Computed values

The 119Sn Mössbauer spectrum of Nb4SnC2As [P-6m2] was studied in DFT (r2SCAN), where its isomer shift against CaSnO3 or SnO2 (Sn) equals 1.99 mm/s, its quadrupole splitting (Sn) equals 2.19 mm/s, its field gradient Vzz (Sn) equals -26.4 ×10²¹ V/m² and its field gradient's asymmetry (Sn) equals 0.00.

Ti4Nb3Pd [Pmmm, orthorhombic] was studied in DFT (r2SCAN), where its plasma frequency equals 3.67 eV, its rms Fermi velocity equals 2.57 ×10⁵ m/s, its resistivity times mean free path equals 10.2 ×10⁻¹⁶ Ω m², its lowest plasma frequency equals 2.84 eV, its highest plasma frequency equals 4.62 eV and its resistivity times mean free path along best axis equals 6.83 ×10⁻¹⁶ Ω m².